Computed values

Calculations on K3InH2F4 in C2/m with HSE06 yield a mean In-site bond distance (CN = 6) of 2.068 Å.

With MACE-MPA-0 (machine-learned potential), we obtain for SrCaCo4C4 in I422 a volume per atom of 15.4 Å^3/atom.

Calculations on Pb8Si7C in R3m with PBEsol yield a N(E) within ~0.4 eV of E_F of 0.237 states/eV per atom.

With vdW-DF-C09, we obtain for C2H12Ga2N2 in P21/c (at 2 GPa) (remark: doubtful) an orientationally averaged effective hole mass (harmonic average) of 1.800 m₀.

Calculations on Ba2Mg4GaSn3 in P-4m2 (+0.5% uniaxial strain along [001]) with v2-sregTM yield a theoretical E_gap of 0.00 eV.

With r2SCAN+D3(BJ), we obtain for C12H12F4CuN2 in P-1 (remark: doubtful: two programs disagree under rVV10) a maximum site-projected spin moment of 0.743 μ_B.

With PBEsol, we obtain for Al4ZrNbO10 in Amm2 a N(E) within ~0.4 eV of E_F of 0.279 states/eV per atom.

With r2SCAN, we obtain for L10 titanium monoaluminide (-1% uniaxial strain along [001]) an a-axis length of 2.820 Å, a c-axis lattice parameter of 4.021 Å, a ρ_calc of 3.886 g/cm^3, an average nearest-neighbor distance of 2.820 Å, a d_min(Al–first shell) of 2.820 Å and a distance from aluminum to the furthest atom in its first coordination sphere of 2.832 Å. When TiAl (tetragonal P4/mmm) is measured, a = 2.831, c = 4.067 Å (phase in multiphase Ta-doped Ti-Al alloy, XRD Rietveld refinement). When unstrained TiAl (γ, L1_0, P4/mmm) is measured, the density is 3.837 g/cm³.